Calculated properties

Task: estimate the HSE06 hybrid DFT result for interfacial gallium impurity on silicon lattice sites, epitaxial NiSi2(111) on Si(111), type A (1.95×10¹⁴ per cm²) (remark: an idealized interface; the same calculation in r2SCAN failed its lab check).
Answer: n-type SBH 0.81 eV and p-type Schottky barrier height 0.34 eV

Task: estimate the r²SCAN+rVV10 with HSE06 band edges result for B1 NdS(100)/monoclinic Y2SiO5(10-1) (remark: this method failed a lab check: a barrier's change between two metals on one substrate; 4f levels left out).
Answer: n-type SBH 1.47 eV and p-type SBH 5.09 eV

Task: estimate the r²SCAN+rVV10 with HSE06 band edges result for L12 PaIr3(100)/monoclinic Al2O3(100) (remark: this method failed a lab check: a barrier's change between two metals on one substrate).
Answer: n-type SBH 2.49 eV and p-type SBH 4.14 eV

Task: estimate the r²SCAN+rVV10 with HSE06 band edges result for the NiSi2(110)–monolayer SnO interface (remark: this method failed a lab check: a barrier's change between two contacts, against spectra).
Answer: n-type SBH 1.533 eV and p-type SBH 2.455 eV

Q: What does r²SCAN with HSE06 band edges give for an YIr contact on ZnO(10-10) (remark: this method failed its lab check)?
A: The n-type SBH is -0.06 eV and the p-type SBH is 2.56 eV.

Task: estimate the r²SCAN+rVV10 with HSE06 band edges result for Chevrel-phase Mo3Te4(11-20)/trigonal SnS2(0001) (remark: this method failed a lab check: a barrier's change between two metals on one substrate).
Answer: n-type SBH 0.46 eV and p-type SBH 1.82 eV

Task: estimate the r²SCAN+rVV10 with HSE06 band edges result for the Cu(111)–SrO(001) (rock salt type) interface.
Answer: n-type SBH 2.35 eV

Q: What does r²SCAN with HSE06 band edges give for a Ba contact on c-BN(001) (remark: this method failed its lab check)?
A: The n-type SBH is 3.23 eV and the p-type SBH is 2.55 eV.

Task: estimate the r²SCAN+rVV10 with HSE06 band edges result for P63/mmc La(0001) on P2/c YTaO4(001) (remark: this method failed a lab check: a barrier's change between two metals on one substrate).
Answer: n-type SBH 0.63 eV and p-type SBH 5.01 eV

Q: What does r²SCAN+rVV10 with HSE06 band edges give for CsCl-type HoRh(100)/orthorhombic SrBi2Ta2O9(100) (remark: this method failed a lab check: a barrier's change between two metals on one substrate; 4f levels left out)?
A: The n-type SBH is 0.16 eV and the p-type SBH is 3.57 eV.

Q: What does r²SCAN+rVV10 with HSE06 band edges give for hexagonal Pr(0001)/layered hexagonal MgMoN2(0001) (remark: this method failed a lab check: a barrier's change between two metals on one substrate; 4f levels left out)?
A: The n-type SBH is 1.19 eV and the p-type SBH is 0.09 eV.

Q: What does r²SCAN+rVV10 with HSE06 band edges give for cubic HfW2(110)/monoclinic Cu2SiSe3(010) (remark: this method failed a lab check: a barrier's change between two metals on one substrate)?
A: The n-type SBH is 0.49 eV and the p-type SBH is 0.92 eV.